Within DFT-PBEsol, orthorhombic Cs2Y2MgCdSe6 (Amm2) is found to have an ε(0) of 12.
Within N12, tetragonal Cu2CdTiS4 (I-42m) (remark: doubtful) is found to have an ε(0) of 13.
rhombohedral MgCd3Ge2O8 (R-3m) was studied in DFT-PBEsol (remark: doubtful), where its ε(0) equals 12.
Within DFT-r2SCAN, hexagonal CsScTe2 (P63/mmc) is found to have an ε(0) of 14.
cubic RbKZn2F6 (Fm-3m) was studied in DFT-PBEsol, where its ε(0) equals 9.
Within DFT-r2SCAN, Tl3VO4 (Imm2) (-1.5% uniaxial strain along [100]) is found to have an ε(0) of 21.
Within r2SCAN+D4, orthorhombic LiHS (Ama2) (with the lattice vectors of LiHSe) is found to have an ε(0) of 6.
post-perovskite CaSnO3 (uniaxial strain ∥ [100]: -2%) was studied in DFT-r2SCAN, where its ε(0) equals 12. Measurements on unstrained CaSnO3 (perovskite, Pnma) find a static permittivity of 14 (ceramic, 293 K, at 1 MHz).